Simulation summary

compound  case  theory  r_Mg–C (breaking bond) [angstrom]  Mayer bond order of the breaking Mg–C bond  r_H–O (breaking bond) [angstrom]  Mayer bond order of the breaking H–O bond  d(Mg–O) of the forming bond [angstrom]  Mayer bond order of the forming Mg-O bond
transition state of the gas-phase protolysis MgCp2 + CH3OH → Mg(CH3O)Cp + CpH  via the spin-singlet route  ωB97X-D3(BJ)  2.47  0.64  1.43  0.24  1.90  0.52